Calculated properties

metastrengite (FePO₄·2H₂O) was studied in r2SCAN+U shifted to the HSE06 gap, where its index of refraction at 589 nm almost perpendicular to the ab-plane equals 1.69, its refractive index nb at 589 nm equals 1.73 and its refractive index at 589 nm in a direction 10° from the a axis equals 1.73. Measurements on it find a refractive index of 1.725 (phosphosiderite, at 589 nm, single listed value). K₃Sb₄O₁₀(BO₃) (space group P-1) was studied in r2SCAN shifted to the HSE06 gap, where its refractive index at 589 nm nearly normal to the ac plane equals 1.75, its refractive index at 589 nm in a direction 8° from the a axis equals 1.76 and its index of refraction at 589 nm almost perpendicular to the ab-plane equals 1.77.